When tricarbonyl(trimethylenemethane)ruthenium adsorbed on a full inhibitor layer of 3-hexyne (bound by hexyne → C6H9* + ½ H2; 2.8 per nm²) on bare (100) face of TiN (surface cell area 1.78 nm²) is calculated with transition-state theory on r2SCAN+rVV10 (remark: not checked against measurements; its electronic state is in doubt; with estimated vibrations), the log10 of the rate constant of molecular desorption in s⁻¹ (150 °C) is 12.1.
We ran transition-state theory on optB88-vdW//r2SCAN+rVV10 on SiH3Cl adsorbed on Si(100)-(2×1), with one H on each dimer atom (1.18 nm² cell) (remark: not checked against measurements) and found that its log10 of the rate constant of molecular desorption in s⁻¹ (150 °C) is 12.5.
We ran transition-state theory on rev-vdW-DF2//r2SCAN+rVV10 on (1-ethyl-1,4-cyclohexadiene)(ethylbenzene)ruthenium adsorbed on a full inhibitor layer of 3-hexyne (bound by hexyne → C6H9* + ½ H2; 3.2 per nm²) on clean Ru(0001) surface (surface cell area 1.57 nm²) (remark: not checked against measurements; with estimated vibrations) and found that its log10 of the rate constant of molecular desorption in s⁻¹ (150 °C) is 12.4.
We ran transition-state theory on optB88-vdW//r2SCAN+rVV10 on tricarbonyl(trimethylenemethane)ruthenium adsorbed on a full inhibitor layer of (dimethylamino)trimethylsilane (bound by SiMe3(NMe2) + H* → SiC3H9* + C2H7N; 2.8 per nm²) on amorphous SiO2 with 4.1 OH per nm² (1.45 nm² cell) (remark: not checked against measurements; one patch of a glass that a learned potential made; the slab has a lower form; with estimated vibrations) and found that its log10 of the rate constant of molecular desorption in s⁻¹ (150 °C) is 10.3, its log10 of the rate constant of molecular desorption in s⁻¹ (250 °C) is 11.7 and its log10 of the rate constant of molecular desorption in s⁻¹ (350 °C) is 12.6.
When HfCl4 adsorbed on a full inhibitor layer of ethanol (bound by EtOH → C2H5O* + ½ H2; 6.7 per nm²) on clean W(110) surface (surface cell area 1.48 nm²) is calculated with transition-state theory on optB88-vdW//r2SCAN+rVV10 (remark: not checked against measurements; with estimated vibrations), the log10 of the rate constant of molecular desorption in s⁻¹ (150 °C) is 11.2, the log10 of the rate constant of molecular desorption in s⁻¹ (250 °C) is 12.3 and the log10 of the rate constant of molecular desorption in s⁻¹ (350 °C) is 12.9.
When (cyclopentadienyl)tris(dimethylamido)hafnium adsorbed on a full inhibitor layer of trichloro(propyl)silane (bound by Si(nPr)Cl3 + H* → SiC3H7Cl2* + HCl; 2.6 per nm²), less one molecule per cell, on non-crystalline Si₃N₄ with 4.3 surface NH₂ and 4.3 surface NH per square nanometer (surface cell area 1.16 nm²) is calculated with transition-state theory on HSE06-D3(BJ)//r2SCAN+rVV10 (remark: not checked against measurements; one patch of a glass that a learned potential made; the slab has a lower form; with estimated vibrations), the log10 of the rate constant of molecular desorption in s⁻¹ (150 °C) is 11.0 and the log10 of the rate constant of molecular desorption in s⁻¹ (250 °C) is 12.6.
When tricarbonyl(trimethylenemethane)ruthenium adsorbed on a full inhibitor layer of CF3COOH (bound by CF3COOH → C2O2F3* + ½ H2; 6.1 per nm²), less one molecule per cell, on clean Cu(111) surface (surface cell area 1.48 nm²) is calculated with transition-state theory on rev-vdW-DF2//r2SCAN+rVV10 (remark: not checked against measurements; with estimated vibrations), the log10 of the rate constant of molecular desorption in s⁻¹ (150 °C) is 12.6.
When H2 adsorbed on a full inhibitor layer of ethanethiol (bound by EtSH + OH* → C2H5S* + H2O; 4.5 per nm²) on non-crystalline Al₂O₃ with 7.2 surface OH groups per square nanometer (surface cell area 1.11 nm²) is calculated with transition-state theory on r2SCAN+rVV10 (remark: this method missed its lab check on layers' densities and losses; one patch of a glass that a learned potential made; the slab has a lower form), the log10 of the rate constant of molecular desorption in s⁻¹ (350 °C) is 13.1 and the log10 of the rate constant of molecular desorption in s⁻¹ (450 °C) is 13.0.